- diamond cubic Si, defect pair of the C interstitial and a substitutional Al atom, charge 0, spin 1/2, about C2v symmetry, nucleus: Si with 4 Si at 2.36 to 2.37 Å, 4.95 Å from the atom with the most spin, mean of 4 alike: PBEsol on HSE06 geometries (remark: the isotropic part lacks core polarization) ²⁹Si isotropic hyperfine coupling constant -6.32 MHz, b(²⁹Si) (A∥ = a + 2b) -0.43 MHz